Calculated properties

Within MS-B86bl, Ti3Ta4NbC4 [P3m1] is found to have a DOS near EF (about ±0.4 eV) of 0.637 states/eV per atom.
Within DFT (r2SCAN), neutral Ti_Hf (next to 6 C) in Ti2Hf3C2N3 [R-3m, No. 166] (cell size N_atoms = 40) is found to have an average outward breathing displacement of the defect's nearest neighbours of -0.041 angstrom and a maximum host-atom displacement of 0.041 angstrom.